{"formula": "amorphous Si34Y28Ta27Al11 oxide", "xc": "r2SCAN", "remark": "a learned potential made the glass", "formation energy per atom [eV per atom]": -3.192}
{"formula": "amorphous InGaZnO₄", "case": "Sn_Zn, site-averaged, EF at VBM, referenced to α-Sn (grey) and hcp Zn", "xc": "r2SCAN", "remark": "the same calculation in HSE06 failed its lab check; a learned potential made the glass; only 1 of 6 sites gave a value", "ΔHf of the defect, charge state +1 [eV]": 0.33}
{"formula": "amorphous Si49Al34Ca17 oxide", "xc": "r²SCAN+rVV10", "remark": "a learned potential made the glass", "harmonic specific heat at 500 K [J/(g K)]": 0.957, "harmonic specific heat at 600 K [J/(g K)]": 1.01}
{"formula": "amorphous Hf74Mg19Al7 oxynitride with 48% N", "xc": "r²SCAN+rVV10", "remark": "a learned potential made the glass", "harmonic specific heat at 500 K [J/(g K)]": 0.336, "harmonic specific heat at 600 K [J/(g K)]": 0.348}
{"formula": "amorphous FeP (atomic ratio Fe:P = 85:15)", "xc": "r2SCAN", "remark": "a learned potential made the glass", "harmonic specific heat at 500 K [J/(g K)]": 0.463, "harmonic specific heat at 600 K [J/(g K)]": 0.468}
{"formula": "amorphous BC (atomic ratio B:C = 46:54, density 2.838 g/cm³)", "xc": "r²SCAN+rVV10", "remark": "a learned potential made the glass", "average number of nearest neighbors per atom": 4.296, "avg. bond length [Å]": 1.619, "formation energy per atom [eV per atom]": 0.427, "hydrostatic pressure [GPa]": 13.449}
{"formula": "amorphous AsSeS (atomic ratio As:Se:S = 19:37:44)", "xc": "r²SCAN+rVV10", "remark": "a learned potential made the glass", "electronic dielectric constant": 6.18, "ε(0)": 7.61}
{"formula": "amorphous Si50C36N14 at 2.302 g/cm³", "xc": "r²SCAN+rVV10", "remark": "a learned potential made the glass", "harmonic specific heat at 500 K [J/(g K)]": 1.00, "harmonic specific heat at 600 K [J/(g K)]": 1.06}